We ran PBEsol on an As dopant on a P site (next to 4 Sc, 4 Ti and 1 Zr) in ScZrTi2P2 (I4mm) (1-in-10 replacement) and found that its energy of substitution is 0.5 eV.
We ran vdW-DF-cx on an Al dopant on a Co site in HfCoSi (Pnma) (1-in-8 replacement) (remark: doubtful: it includes the strain energy of another functional's geometry) and found that its energy of substitution is 1.0 eV.
We ran MACE-MPA-0 (machine-learned potential) on a Ru dopant on a Co site (next to 6 Co, 1 Mg and 7 Ti) in MgTi3Co4 (R-3m) (1-in-16 replacement) and found that its energy of substitution is -0.5 eV.
When an In dopant on a Sn site in Pb5Sn2Se7 (P-1) (1-in-4 replacement) is calculated with SCAN+rVV10 (remark: doubtful: it includes the strain energy of another functional's geometry), the energy of substitution is -0.1 eV.
We ran PET-MAD-S 1.6 (machine-learned potential) on Au substituting for Rh in CaRh2P2 (I4/mmm) (1 in 10) and found that its energy of substitution is 1.8 eV.
When Cl substituting for Te in W2Se3Te (Pmm2) (1 in 4) is calculated with LDA (remark: doubtful: it includes the strain energy of another functional's geometry), the energy of substitution is -0.5 eV.
We ran HSE06 on a W dopant on a vanadium site in L12 VRh3 (1-in-8 replacement) and found that its energy of substitution is 0.6 eV.
We ran HSE06 on an In dopant on a Ge site (next to 1 Ge and 3 Sn) in Sn5Ge5Si2 (Pm) (1-in-10 replacement) (remark: doubtful: it includes the strain energy of another functional's geometry) and found that its energy of substitution is 0.7 eV.
We ran r2SCAN on Zn substituting for Cu in TaNb4Cu4Si4 (I4/m) (1 in 8) and found that its energy of substitution is 0.3 eV.
We ran HSE06 on H substituting for O (4-fold site) in bridgmanite (MgSiO3) (Pnma) (1 in 24) and found that its energy of substitution is 7.2 eV.
We ran r2SCAN+SOC on a Ta dopant on a Ti site (site 1 of 7) in Ti13Nb3 (Amm2) (1-in-26 replacement) (remark: doubtful: it includes the strain energy of another functional's geometry) and found that its energy of substitution is 0.1 eV.
When a S dopant on an As site (next to 3 Al and 1 In) in In4Al3As7 (Imm2) (1-in-14 replacement) is calculated with HSE06, the energy of substitution is 0.5 eV.
We ran rev-vdW-DF2 on a Si dopant on a Ge site in LaTaGe (P4/nmm) (1-in-8 replacement) (remark: doubtful: it includes the strain energy of another functional's geometry) and found that its energy of substitution is -0.1 eV.
When a Mo dopant on a vanadium site (site 3 of 3) in HfV3In2C2 (P3m1) (1-in-12 replacement) is calculated with r2SCAN+SOC, the energy of substitution is 0.6 eV.
We ran N12 on Pb substituting for As (site 1 of 2) in TaNbAsP (Cc) (1 in 8) and found that its energy of substitution is 3.8 eV.
We ran r2SCAN+SOC on Pd substituting for W in BaWO4 (C2/c) (1 in 4) and found that its energy of substitution is 12.1 eV.
When a Ca dopant on a Mo site in molybdenum diarsenide (MoAs2) (C2/m) (1-in-12 replacement) is calculated with HSE06, the energy of substitution is 1.1 eV.
We ran r2SCAN on an As dopant on a Si site (next to 4 Mo, 1 Si and 4 Ti) in Ti2Mo3Si4 (P21/c) (1-in-16 replacement) and found that its energy of substitution is 0.5 eV.
When a Li dopant on a Cu site in delafossite YCuO2 (R-3m) (1-in-13 replacement) is calculated with LDA (remark: doubtful: it includes the strain energy of another functional's geometry), the energy of substitution is -2.3 eV.
When Ag substituting for Zn in Rh2ZnSn4 (R-3m) (1 in 4) is calculated with PBEsol, the energy of substitution is 0.1 eV.
We ran HSE06 on a Lu dopant on a Sc site in ScRuGa5 (P4/mmm) (1-in-4 replacement) and found that its energy of substitution is 0.0 eV.
When a Ge dopant on an In site in La6In2NO (Fm-3m) (1-in-8 replacement) is calculated with PET-MAD-S 1.6 (machine-learned potential), the energy of substitution is 0.2 eV.
We ran HSE06+D3(BJ) on Nb substituting for Hf (site 1 of 2) in Hf4TaSe10 (P-1) (1 in 8) (remark: doubtful: it includes the strain energy of another functional's geometry) and found that its energy of substitution is 2.2 eV.
When a Cd dopant on a Na site in Na2RuF6 (P-31m) (1-in-6 replacement) is calculated with PET-OMat-S (machine-learned potential), the energy of substitution is 2.0 eV.